Relaxed structures from a DFT study of a Si vacancy near the interface of Hf0.5Zr0.5O2/SiO2 on Si(001)

They can include metastable forms and reference structures, such as a clean host or a free molecule. Learned potentials proposed many of the starting structures, and made any amorphous part.

A periodic cell (H4Hf17O130Si121Zr16, charge -4), relaxed in r2SCAN:
288
Lattice="10.8885 0 0 0 10.8885 0 1.0861 -0.355 38.0228" pbc="T T T"
O 2.899 2.784 0.14
O 8.348 8.161 0.206
Si 4.072 3.916 0.31
Si 9.499 9.31 0.293
Si 2.049 7.117 0.418
Si 1.642 1.79 0.461
Si 4.145 9.456 0.495
Si 7.548 1.852 0.608
Si 7.26 7.002 0.552
Si 9.234 3.631 0.659
Si 0.283 8.202 1.586
Si 2.875 0.135 1.698
Si 8.523 0.066 1.742
Si 5.714 2.845 1.687
Si 3.069 5.519 1.757
Si 5.668 8.217 1.784
Si 0.165 2.828 1.911
Si 8.395 5.441 1.877
Si 1.568 9.585 3.046
Si 4.309 1.496 3.073
Si 9.893 6.842 3.099
Si 7.07 9.609 3.068
Si 9.829 1.339 3.222
Si 1.624 4.225 3.155
Si 6.975 4.152 3.202
Si 4.375 6.841 3.192
Si 5.66 0.064 4.404
Si 2.925 8.229 4.441
Si 8.436 8.202 4.396
Si 0.295 0.008 4.542
Si 8.406 2.749 4.481
Si 3.014 2.9 4.541
Si 5.681 5.487 4.591
Si 0.374 5.583 4.598
Si 1.648 1.448 5.836
Si 7.019 1.383 5.793
Si 9.803 4.144 5.815
Si 7.065 6.897 5.828
Si 9.751 9.536 5.811
Si 4.335 9.557 5.781
Si 1.804 6.885 6.032
Si 4.286 4.316 6.068
Si 8.347 -0.014 7.137
Si 5.655 2.733 7.133
Si 2.956 0.016 7.164
Si 0.312 2.84 7.205
Si 8.384 5.461 7.167
Si 5.478 8.016 7.174
Si 0.203 8.173 7.155
Si 3.525 6.097 7.824
Si 6.936 9.457 8.427
Si 4.31 1.382 8.522
Si 9.736 1.388 8.453
Si 6.993 4.068 8.508
Si 1.747 4.309 8.479
Si 9.745 6.799 8.539
Si 1.544 9.528 8.502
Si 5.394 5.39 9.617
Si 2.883 7.931 9.595
Si 5.648 -0.052 9.828
Si 11.011 -0.037 9.814
Si 8.326 2.669 9.839
Si 2.912 2.768 9.829
Si 8.288 8.128 9.837
Si 11.08 5.393 9.882
Si 4.259 9.363 11.026
Si 1.526 1.341 11.053
Si 6.82 6.713 11.059
Si 6.983 1.298 11.247
Si 9.649 4.04 11.183
Si 4.309 4.055 11.234
Si 1.539 6.806 11.181
Si 9.646 9.49 11.223
Si 2.919 -0.046 12.303
Si 11.032 2.613 12.429
Si 8.215 5.41 12.478
Si 2.93 5.472 12.549
Si 5.608 8.103 12.538
Si 11.051 8.132 12.549
Si 5.63 2.664 12.629
Si 8.286 -0.088 12.663
Si 1.508 4.009 13.692
Si 1.615 9.554 13.73
Si 4.221 1.212 13.847
Si 9.636 6.753 13.845
Si 9.738 1.273 13.912
Si 6.957 4.067 14.002
Si 4.207 6.864 14.011
Si 6.944 9.405 14.082
Si 2.6 2.458 15.023
Si 10.871 5.148 15.005
Si 0.523 0.146 15.151
Si 8.684 2.929 15.162
Si 3.237 8.718 15.196
Si 5.051 10.331 15.183
Si 5.802 5.72 15.289
Si 8.197 7.784 15.415
O 1.519 1.367 15.594
O 9.803 4.044 15.655
O 7.015 6.712 15.767
H 0.737 5.831 16.083
O 3.069 3.237 16.383
O 8.144 2.165 16.512
H 5.338 -0.114 16.58
O 11.191 10.234 16.578
O 5.069 5.379 16.715
O 2.475 8.629 16.69
O 8.894 8.043 16.905
Si 1.274 9.34 17.542
Si 2.583 3.319 17.924
O 6.479 3.564 17.898
Si 7.846 2.702 18.006
O 1.062 3.937 18.035
O 10.022 5.88 17.974
Si 5.288 4.634 18.12
Si 9.765 7.473 18.162
O 11.202 8.217 18.208
O 9.226 3.437 18.491
O 2.652 1.847 18.567
O 3.808 4.155 18.618
Si 10.502 4.463 18.621
O 1.951 10.219 18.727
O 7.416 1.502 18.974
O 5.887 5.567 19.303
Si 2.071 0.724 19.563
O 8.987 7.716 19.597
O 0.57 1.238 19.931
O 6.639 10.07 19.975
O 10.743 4.72 20.191
Si 7.518 0.533 20.256
O 9.12 0.242 20.391
Si 6.377 5.203 20.81
O 2.945 0.586 20.906
O 7.832 4.554 21.041
Si 10.358 1.011 21.068
Si 9.207 7.994 21.192
Hf 5.988 8.808 21.337
O 5.306 4.159 21.476
O 6.378 6.672 21.509
O 10.418 8.933 21.498
O 7.107 1.195 21.656
O 3.279 5.741 21.728
Zr 9.732 4.47 21.824
O 4.126 8.224 21.843
O 10.012 2.41 21.879
O 7.883 8.594 22.021
O 9.34 6.599 22.068
O 2.884 3.142 22.218
O 1.546 7.65 22.185
Si 3.927 4.359 22.267
O 10.942 0.256 22.378
Si 3.029 7.181 22.408
O 5.427 10.265 22.586
Hf 3.197 1.048 22.847
Zr 0.681 9.212 23.127
O 11.304 4.784 23.155
O 2.557 9.963 23.276
Zr 7.588 6.652 23.365
Hf 6.61 0.85 23.564
O 4.978 1.973 23.56
O 1.581 1.806 23.745
O 3.864 4.59 23.922
O 8.854 4.875 23.949
O 6.452 5.03 23.871
Hf 10.431 1.551 23.985
O 8.418 1.977 24.019
O 3.35 7.217 24.074
O 5.882 7.629 24.055
Hf 1.863 3.817 24.212
Zr 4.419 9.237 24.193
O 11.466 7.841 24.705
Zr 10.435 6.017 24.774
O 8.734 7.47 24.821
O 10.64 10.648 24.804
O 6.267 10.155 24.919
O 3.745 0.328 25.013
Zr 7.473 3.608 25.067
Hf 5.042 5.961 25.061
O 10.986 3.098 25.286
O 1.4 5.495 25.478
O 6.589 1.69 25.576
Zr 4.497 2.182 25.783
O 2.656 3.063 25.973
O 5.581 4.086 26.049
Hf 2.135 7.341 26.083
O 3.724 8.748 26.099
O 6.698 6.336 26.369
O 3.743 6.07 26.578
O 8.635 9.761 26.579
O 9.809 6.029 26.662
Zr 6.796 -0.227 26.817
Hf 8.308 7.616 26.838
Hf 10.531 10.464 26.848
O 1.25 9.139 26.93
Zr 3.061 10.523 26.939
O 1.447 0.817 26.955
O 8.012 3.777 26.951
O 9.939 1.504 27.105
Hf 0.927 2.755 27.196
O 4.808 0.784 27.427
O 6.553 8.812 27.658
Zr 6.482 4.927 27.946
O 1.839 6.876 28.105
O 9.954 7.953 28.123
O 7.35 1.136 28.242
O 10.392 3.957 28.268
Hf 8.883 2.536 28.447
O 2.218 3.805 28.407
Zr 3.389 5.497 28.584
O 8.035 6.195 28.601
O 4.834 3.819 28.664
Hf 9.966 5.897 28.819
O 5.217 6.477 28.924
O 2.764 9.703 28.958
O 10.604 10.367 28.956
Zr 0.83 8.541 29.056
Zr 5.601 1.875 29.175
O 7.288 3.486 29.45
O 0.908 1.903 29.467
Hf 5.795 8.367 29.481
O 5.425 10.485 29.77
O 3.711 1.506 29.911
O 11.055 6.972 30.229
Hf 2.373 2.994 30.27
O 9.247 1.908 30.36
O 2.851 5.163 30.481
O 7.399 8.219 30.495
Hf 3.602 10.378 30.583
Zr 10.89 0.524 30.676
O 9.55 4.69 30.823
O 4.415 8.482 30.992
O 0.919 9.392 30.998
O 5.847 2.555 31.323
Zr 7.897 3.269 31.466
O 1.997 0.884 31.704
O 1.055 3.688 31.743
Si 10.583 4.515 32.041
Si 7.729 8.447 32.053
O 3.514 3.401 32.151
O 7.112 4.996 32.19
Hf 11.18 7.888 32.233
O 9.189 7.894 32.332
O 9.894 0.166 32.417
O 2.399 7.245 32.376
O 7.484 9.999 32.416
Si 4.855 2.64 32.603
Zr 2.51 5.199 32.567
O 7.798 1.752 32.746
O 11.231 5.829 32.717
O 3.252 9.874 32.801
O 6.53 7.646 32.898
Si 8.414 0.298 33.041
O 4.298 1.163 33.015
Hf 4.078 7.985 33.039
Si 2.791 0.512 33.091
O 4.765 5.988 33.071
O 9.788 3.617 33.173
Si 6.411 5.989 33.221
O 5.453 3.368 33.943
O 11.216 8.747 34.034
O 1.971 0.812 34.422
O 2.464 5.263 34.542
O 7.22 5.877 34.639
O 8.258 0.113 34.664
Si 10.016 3.475 34.825
O 3.441 7.685 34.916
O 11.539 2.911 35.172
O 3.509 2.596 35.43
O 8.818 2.553 35.358
O 9.678 4.951 35.383
O 9.288 7.502 35.362
Si 5.135 2.862 35.478
Si 10.784 8.183 35.474
O 6.222 1.635 35.633
Si 1.99 1.987 35.554
Si 8.525 6.092 35.603
Si 2.481 6.524 35.559
Si 7.832 1.298 35.68
O 11.854 7.029 35.848
O 5.466 3.876 36.712
O 10.84 9.272 36.708
O 1.909 1.314 37.025
O 2.93 5.977 37.02
O 7.933 6.009 37.112
O 8.191 0.849 37.176
H 10.794 3.69 37.342
H 5.876 9.681 37.306
O 4.136 7.986 38.006

A periodic cell (H4Hf17O130Si121Zr16, charge -3, net moment 1 μB), relaxed in r2SCAN:
288
Lattice="10.8885 0 0 0 10.8885 0 1.0861 -0.355 38.0228" pbc="T T T"
O 2.901 2.786 0.132
O 8.353 8.162 0.197
Si 4.076 3.917 0.313
Si 9.503 9.312 0.294
Si 2.054 7.123 0.423
Si 1.647 1.792 0.465
Si 4.147 9.461 0.494
Si 7.554 1.855 0.612
Si 7.266 7.004 0.554
Si 9.238 3.635 0.659
Si 0.287 8.206 1.587
Si 2.88 0.14 1.703
Si 8.528 0.068 1.742
Si 5.718 2.848 1.688
Si 3.073 5.522 1.758
Si 5.671 8.221 1.78
Si 0.169 2.833 1.911
Si 8.404 5.446 1.88
Si 1.571 9.59 3.047
Si 4.313 1.504 3.078
Si 9.901 6.847 3.103
Si 7.073 9.612 3.065
Si 9.834 1.342 3.222
Si 1.626 4.23 3.156
Si 6.98 4.155 3.201
Si 4.381 6.845 3.19
Si 5.665 0.068 4.402
Si 2.931 8.235 4.438
Si 8.441 8.207 4.393
Si 0.298 0.013 4.542
Si 8.41 2.752 4.479
Si 3.014 2.909 4.546
Si 5.688 5.493 4.587
Si 0.381 5.585 4.603
Si 7.022 1.386 5.79
Si 1.65 1.452 5.837
Si 9.805 4.148 5.814
Si 7.071 6.902 5.824
Si 9.753 9.541 5.808
Si 4.338 9.564 5.777
Si 1.811 6.896 6.035
Si 4.298 4.326 6.069
Si 8.348 -0.011 7.135
Si 5.656 2.732 7.133
Si 2.957 0.018 7.163
Si 0.312 2.843 7.204
Si 8.384 5.464 7.165
Si 5.483 8.022 7.164
Si 11.089 8.176 7.156
Si 3.518 6.091 7.829
Si 6.935 9.459 8.426
Si 4.308 1.383 8.522
Si 9.735 1.391 8.454
Si 6.993 4.068 8.504
Si 1.741 4.308 8.492
Si 9.743 6.8 8.539
Si 1.541 9.532 8.499
Si 5.383 5.38 9.613
Si 2.868 7.924 9.592
Si 5.644 -0.053 9.826
Si 11.007 -0.038 9.815
Si 8.322 2.669 9.84
Si 2.907 2.763 9.834
Si 8.283 8.128 9.835
Si 11.071 5.394 9.887
Si 4.255 9.357 11.017
Si 1.519 1.339 11.055
Si 6.808 6.716 11.051
Si 6.978 1.297 11.246
Si 9.641 4.039 11.185
Si 4.301 4.052 11.237
Si 1.531 6.803 11.185
Si 9.64 9.491 11.223
Si 2.912 -0.052 12.296
Si 11.025 2.613 12.43
Si 8.203 5.409 12.473
Si 2.923 5.471 12.55
Si 5.6 8.103 12.535
Si 11.043 8.133 12.549
Si 5.625 2.662 12.629
Si 8.28 -0.087 12.662
Si 1.5 4.009 13.694
Si 1.608 9.554 13.728
Si 4.214 1.208 13.841
Si 9.624 6.753 13.84
Si 9.731 1.274 13.912
Si 6.949 4.066 13.999
Si 4.2 6.864 14.008
Si 6.936 9.406 14.079
Si 2.593 2.456 15.019
Si 10.86 5.151 15.002
Si 0.516 0.149 15.147
Si 8.678 2.932 15.16
Si 3.231 8.717 15.192
Si 5.044 10.331 15.182
Si 5.796 5.722 15.284
Si 8.187 7.785 15.411
O 1.514 1.366 15.599
O 9.796 4.046 15.661
O 7.008 6.712 15.768
H 0.721 5.839 16.081
O 3.07 3.237 16.378
O 8.135 2.172 16.514
H 5.331 -0.113 16.579
O 11.179 10.232 16.573
O 5.063 5.381 16.712
O 2.467 8.626 16.689
O 8.883 8.045 16.904
Si 1.263 9.337 17.531
Si 2.583 3.324 17.915
O 6.486 3.583 17.916
Si 7.847 2.711 18.005
O 1.064 3.946 18.034
O 10.008 5.883 17.981
Si 5.284 4.643 18.118
Si 9.755 7.478 18.157
O 11.193 8.218 18.21
O 9.231 3.434 18.5
O 2.647 1.853 18.562
O 3.807 4.155 18.619
Si 10.502 4.466 18.613
O 1.936 10.219 18.721
O 7.415 1.512 18.978
O 5.872 5.584 19.305
Si 2.056 0.726 19.542
O 8.979 7.725 19.599
O 11.448 1.248 19.924
O 6.633 10.084 19.982
O 10.744 4.723 20.189
Si 7.51 0.55 20.259
O 9.108 0.251 20.416
Si 6.368 5.212 20.805
O 2.93 0.583 20.892
O 7.827 4.572 21.048
Si 10.357 1.022 21.067
Si 9.2 8.002 21.19
Hf 5.989 8.812 21.327
O 5.302 4.163 21.473
O 6.364 6.68 21.515
O 10.405 8.945 21.511
O 7.087 1.212 21.66
O 3.276 5.752 21.722
Zr 9.73 4.481 21.81
O 10.012 2.417 21.889
O 4.133 8.237 21.907
O 7.872 8.599 22.023
O 9.336 6.61 22.072
O 2.869 3.149 22.202
O 1.542 7.658 22.192
Si 3.917 4.362 22.251
O 10.96 0.27 22.374
Si 3.02 7.181 22.419
O 5.419 10.27 22.592
Hf 3.169 1.05 22.814
Zr 0.673 9.222 23.128
O 11.298 4.803 23.157
O 2.553 9.969 23.279
Zr 7.588 6.649 23.362
Hf 6.593 0.858 23.56
O 4.936 1.961 23.56
O 1.584 1.817 23.749
O 3.858 4.588 23.91
O 6.456 5.024 23.868
Hf 10.427 1.559 23.977
O 8.412 1.982 24.022
O 8.854 4.885 23.959
O 3.339 7.207 24.089
O 5.877 7.619 24.078
Hf 1.851 3.833 24.202
Zr 4.424 9.216 24.169
O 11.466 7.852 24.713
Zr 10.432 6.028 24.778
O 8.726 7.476 24.826
O 10.629 10.655 24.802
O 6.265 10.156 24.918
O 3.741 0.318 25.019
Zr 7.486 3.614 25.074
Hf 5.041 5.942 25.053
O 10.981 3.102 25.286
O 1.398 5.504 25.484
O 6.582 1.693 25.567
Zr 4.485 2.175 25.765
O 2.654 3.073 25.956
O 5.589 4.067 26.035
Hf 2.145 7.353 26.072
O 3.718 8.774 26.083
O 6.704 6.32 26.375
O 3.756 6.07 26.578
O 8.635 9.764 26.594
O 9.799 6.028 26.665
Zr 6.805 -0.211 26.809
Hf 8.308 7.618 26.84
Hf 10.535 10.465 26.848
O 1.445 0.819 26.943
O 1.258 9.142 26.935
O 8.01 3.769 26.969
Zr 3.064 10.544 26.951
O 9.937 1.503 27.116
Hf 0.928 2.757 27.191
O 4.835 0.8 27.424
O 6.53 8.823 27.648
Zr 6.492 4.936 27.946
O 1.865 6.877 28.107
O 9.959 7.947 28.124
O 7.333 1.153 28.258
O 10.404 3.959 28.27
O 2.243 3.783 28.405
Hf 8.896 2.538 28.467
O 4.893 3.696 28.563
Zr 3.361 5.493 28.57
O 8.033 6.195 28.61
Hf 9.966 5.898 28.828
O 5.215 6.433 28.928
O 2.782 9.707 28.955
O 10.611 10.362 28.956
Zr 0.836 8.543 29.059
Zr 5.627 1.877 29.253
O 0.914 1.896 29.465
O 7.306 3.491 29.48
Hf 5.79 8.353 29.476
O 5.434 10.483 29.784
O 3.73 1.501 29.934
O 11.076 6.963 30.22
Hf 2.374 2.977 30.284
O 9.262 1.903 30.369
O 2.902 5.126 30.47
O 7.392 8.214 30.485
Hf 3.606 10.368 30.597
Zr 10.898 0.515 30.684
O 9.563 4.694 30.824
O 4.417 8.472 30.983
O 0.933 9.388 30.995
O 5.854 2.529 31.334
Zr 7.926 3.271 31.494
O 1.999 0.884 31.706
O 1.066 3.696 31.743
Si 10.594 4.521 32.046
Si 7.733 8.436 32.046
O 3.521 3.385 32.161
O 7.108 4.985 32.192
Hf 11.19 7.885 32.242
O 9.197 7.882 32.307
O 9.9 0.151 32.416
O 2.414 7.232 32.364
O 7.492 9.987 32.413
Si 4.857 2.622 32.62
Zr 2.529 5.193 32.581
O 7.807 1.737 32.742
O 11.243 5.831 32.722
O 3.245 9.862 32.793
O 6.533 7.635 32.889
Si 8.42 0.283 33.047
O 4.302 1.141 33.014
Hf 4.085 7.978 33.046
Si 2.789 0.501 33.098
O 4.767 5.979 33.073
O 9.789 3.615 33.164
Si 6.414 5.981 33.227
O 5.464 3.354 33.947
O 11.217 8.744 34.03
O 1.971 0.803 34.425
O 2.472 5.259 34.544
O 7.224 5.872 34.639
O 8.261 0.102 34.666
Si 10.019 3.469 34.826
O 3.442 7.679 34.909
O 11.543 2.906 35.161
O 8.817 2.546 35.343
O 3.513 2.588 35.42
O 9.681 4.947 35.373
O 9.29 7.498 35.352
Si 5.14 2.852 35.488
Si 10.784 8.181 35.476
O 6.225 1.623 35.634
Si 1.993 1.982 35.558
Si 8.53 6.088 35.606
Si 2.483 6.521 35.565
Si 7.836 1.29 35.684
O 11.855 7.023 35.835
O 5.472 3.873 36.711
O 10.847 9.27 36.704
O 1.911 1.314 37.027
O 2.934 5.98 37.022
O 7.942 6.005 37.112
O 8.203 0.849 37.177
H 10.793 3.689 37.338
H 5.876 9.688 37.303
O 4.137 7.992 38.003

A periodic cell (H4Hf17O130Si121Zr16, charge -2), relaxed in r2SCAN:
288
Lattice="10.8885 0 0 0 10.8885 0 1.0861 -0.355 38.0228" pbc="T T T"
O 2.895 2.684 0.123
O 8.374 8.077 0.189
Si 4.07 3.812 0.325
Si 9.51 9.24 0.306
Si 1.634 1.694 0.449
Si 2.055 7.02 0.419
Si 7.261 6.941 0.544
Si 4.154 9.349 0.462
Si 7.544 1.774 0.61
Si 9.216 3.551 0.639
Si 0.296 8.118 1.589
Si 2.87 0.009 1.657
Si 8.518 -0.01 1.746
Si 5.705 2.737 1.705
Si 3.072 5.426 1.758
Si 5.684 8.158 1.786
Si 0.146 2.74 1.877
Si 8.372 5.362 1.852
Si 4.312 1.317 3.042
Si 1.604 4.12 3.113
Si 9.865 6.762 3.069
Si 1.586 9.489 3.063
Si 7.084 9.538 3.092
Si 9.825 1.268 3.219
Si 6.959 4.086 3.194
Si 4.387 6.769 3.176
Si 2.966 2.697 4.418
Si 8.458 8.137 4.411
Si 8.385 2.683 4.462
Si 0.32 5.469 4.533
Si 2.969 8.143 4.473
Si 0.296 10.81 4.529
Si 5.662 10.829 4.469
Si 5.684 5.439 4.591
Si 1.649 1.326 5.837
Si 7.02 1.333 5.802
Si 4.261 4.053 5.846
Si 9.775 4.067 5.797
Si 7.095 6.839 5.848
Si 9.795 9.464 5.841
Si 1.724 6.773 5.939
Si 4.365 9.413 5.91
Si 8.393 -0.023 7.131
Si 5.675 2.72 7.145
Si 3 -0.038 7.211
Si 0.241 2.71 7.154
Si 8.409 5.425 7.171
Si 0.274 8.12 7.212
Si 3.157 5.463 7.375
Si 5.679 7.977 7.365
Si 4.319 1.4 8.545
Si 9.693 1.391 8.481
Si 1.582 4.123 8.484
Si 6.798 4.295 8.476
Si 7.033 9.543 8.498
Si 9.734 6.814 8.557
Si 1.679 9.429 8.569
Si 4.972 6.17 9.193
Si 11.071 -0.028 9.826
Si 8.235 2.823 9.794
Si 5.688 0.028 9.872
Si 2.943 2.818 9.857
Si 11.107 5.46 9.886
Si 3.149 7.991 9.903
Si 8.342 8.198 9.899
Si 6.722 6.859 10.988
Si 1.518 1.425 11.062
Si 4.3 4.362 11.058
Si 9.613 4.139 11.154
Si 1.565 6.869 11.236
Si 4.313 9.568 11.216
Si 6.981 1.437 11.256
Si 9.673 9.584 11.258
Si 2.903 0.13 12.39
Si 10.997 2.711 12.411
Si 8.159 5.539 12.403
Si 5.585 2.878 12.511
Si 2.922 5.538 12.6
Si 5.669 8.231 12.617
Si 11.056 8.22 12.568
Si 8.289 0.032 12.676
Si 1.463 4.09 13.709
Si 1.618 9.644 13.748
Si 4.235 1.417 13.844
Si 9.589 6.852 13.816
Si 9.744 1.38 13.927
Si 6.942 4.188 13.941
Si 4.218 6.968 14.03
Si 6.965 9.55 14.143
Si 2.581 2.564 15.036
Si 10.812 5.247 14.99
Si 8.646 3.039 15.137
Si 0.527 0.236 15.164
Si 3.26 8.835 15.2
Si 5.049 10.501 15.183
Si 5.817 5.816 15.284
Si 8.188 7.894 15.425
O 1.554 1.425 15.63
O 9.744 4.158 15.675
O 7.012 6.819 15.791
H 0.667 5.948 16.068
O 3.055 3.351 16.395
O 8.068 2.291 16.487
H 5.3 0.06 16.589
O 11.171 10.312 16.588
O 5.12 5.404 16.716
O 2.481 8.716 16.692
O 8.898 8.129 16.923
Si 1.266 9.41 17.524
Si 2.568 3.421 17.925
Si 7.828 2.758 18.005
O 6.432 3.573 18.04
O 1.04 4.014 18.035
O 10 5.957 18.009
Si 5.274 4.695 18.136
Si 9.767 7.555 18.163
O 11.207 8.29 18.224
O 9.204 3.502 18.499
O 2.646 1.952 18.585
O 3.779 4.265 18.639
Si 10.48 4.527 18.603
O 1.942 10.293 18.716
O 7.494 1.505 18.956
O 5.876 5.65 19.316
Si 2.048 0.8 19.521
O 8.994 7.795 19.619
O 11.435 1.304 19.918
O 6.645 10.116 19.997
O 10.733 4.754 20.191
Si 7.525 0.585 20.262
O 9.11 0.263 20.497
Si 6.366 5.242 20.804
O 2.92 0.631 20.878
Si 10.377 1.051 21.082
O 7.825 4.607 21.073
Si 9.204 8.036 21.209
Hf 6 8.83 21.315
O 5.299 4.187 21.468
O 6.359 6.705 21.535
O 7.058 1.264 21.65
O 10.393 8.982 21.576
O 3.274 5.783 21.713
Zr 9.735 4.503 21.802
O 10.024 2.436 21.923
O 4.15 8.266 21.948
O 7.865 8.619 22.044
O 9.344 6.635 22.082
O 2.861 3.174 22.199
Si 3.909 4.388 22.232
O 1.554 7.695 22.202
O 11.035 0.309 22.372
Si 3.026 7.203 22.426
O 5.423 10.294 22.597
Hf 3.149 1.068 22.782
Zr 0.689 9.249 23.15
O 11.312 4.817 23.169
O 2.584 10 23.305
Zr 7.597 6.661 23.357
Hf 6.592 0.881 23.547
O 4.901 1.957 23.595
O 1.605 1.837 23.768
O 3.858 4.608 23.896
O 6.471 5.032 23.861
Hf 10.443 1.572 23.979
O 8.42 1.987 24.031
O 8.868 4.896 23.964
O 3.348 7.214 24.098
O 5.887 7.63 24.106
Hf 1.859 3.846 24.207
Zr 4.445 9.225 24.164
O 11.484 7.853 24.727
O 10.638 -0.232 24.797
Zr 10.442 6.038 24.779
O 8.738 7.479 24.835
O 6.27 10.173 24.913
Hf 5.049 5.946 25.037
O 3.733 0.331 25.118
Zr 7.524 3.634 25.067
O 10.999 3.096 25.3
O 1.407 5.491 25.503
O 6.585 1.7 25.569
Zr 4.541 2.215 25.77
O 2.703 3.037 25.953
O 5.598 4.045 25.988
Hf 2.161 7.331 26.071
O 3.725 8.769 26.091
O 6.723 6.287 26.372
O 3.777 6.052 26.571
O 8.642 9.759 26.59
O 9.8 6.007 26.664
Zr 6.829 -0.237 26.803
Hf 8.318 7.595 26.842
Hf 10.545 10.451 26.846
O 1.478 0.797 26.927
O 1.281 9.131 26.94
O 8.012 3.754 26.973
Zr 3.046 10.479 26.979
O 9.952 1.481 27.119
Hf 0.94 2.735 27.204
O 4.748 0.885 27.408
O 6.533 8.805 27.63
Zr 6.51 4.93 27.952
O 1.895 6.874 28.11
O 9.968 7.928 28.118
O 7.31 1.145 28.239
O 10.408 3.934 28.267
O 2.254 3.764 28.396
Hf 8.897 2.515 28.47
O 4.912 3.67 28.517
Zr 3.368 5.476 28.57
O 8.036 6.181 28.617
Hf 9.969 5.869 28.835
O 5.224 6.413 28.924
O 10.622 10.342 28.942
O 2.787 9.704 28.971
Zr 0.832 8.517 29.071
Zr 5.628 1.883 29.271
O 0.92 1.873 29.44
O 7.311 3.473 29.482
Hf 5.795 8.335 29.471
O 5.436 10.471 29.731
O 3.743 1.496 29.955
O 11.084 6.927 30.209
Hf 2.368 2.956 30.287
O 9.266 1.876 30.358
O 2.918 5.091 30.46
O 7.397 8.191 30.472
Hf 3.634 10.359 30.61
Zr 10.901 0.49 30.681
O 9.563 4.673 30.817
O 4.44 8.47 30.983
O 0.908 9.358 30.994
O 5.852 2.517 31.334
Zr 7.932 3.25 31.507
O 1.99 0.855 31.689
O 1.06 3.674 31.733
Si 10.589 4.499 32.045
Si 7.729 8.406 32.039
O 3.511 3.355 32.162
O 7.099 4.96 32.178
O 9.192 7.85 32.296
Hf 11.184 7.861 32.258
O 9.897 0.12 32.399
O 2.415 7.208 32.351
O 7.488 9.959 32.393
Si 4.848 2.594 32.621
Zr 2.53 5.168 32.581
O 7.803 1.702 32.727
O 11.24 5.807 32.72
O 3.229 9.831 32.782
O 6.527 7.606 32.877
Si 8.418 0.248 33.037
O 4.295 1.1 32.977
Si 2.775 0.471 33.087
O 4.759 5.952 33.06
Hf 4.077 7.949 33.06
O 9.778 3.586 33.152
Si 6.406 5.953 33.218
O 5.455 3.313 33.95
O 11.21 8.715 34.037
O 1.952 0.769 34.404
O 2.465 5.211 34.531
O 7.215 5.838 34.624
O 8.263 0.058 34.651
Si 10.007 3.428 34.824
O 3.432 7.625 34.909
O 11.533 2.867 35.148
O 8.804 2.499 35.328
O 9.283 7.46 35.339
O 3.504 2.536 35.406
O 9.667 4.907 35.362
Si 5.132 2.793 35.49
Si 10.775 8.139 35.482
O 6.216 1.56 35.609
Si 1.981 1.938 35.55
Si 8.519 6.052 35.598
Si 2.47 6.464 35.568
Si 7.828 1.238 35.676
O 11.844 6.972 35.817
O 5.47 3.793 36.725
O 10.848 9.216 36.714
O 1.901 1.244 37.004
O 2.903 5.891 37.014
O 7.918 5.968 37.095
O 8.188 0.789 37.165
H 10.755 3.606 37.313
H 5.883 9.57 37.268
O 4.17 7.853 37.977
